Calculations on BaMg2Au (Cmcm) with GGA-PBEsol yield a calculated E<sub>g</sub> of 0.00 eV. With HISS, we obtain for a (100)-oriented beta-KBH<sub>4</sub> surface (11.6 Å thick layer) a calculated E<sub>g</sub> of 7.06 eV. Calculations on a (10-10)-oriented trigonal C2 Hf3 N1 surface (P-3m1) (8.4 Å thick layer) with GGA-PBEsol yield a calculated E<sub>g</sub> of 0.00 eV. With GGA-PBEsol, we obtain for a (10-10)-oriented rhombohedral Sc2 Se1 Si1 surface (R-3m) (10.9 Å thick layer) a calculated E<sub>g</sub> of 0.00 eV.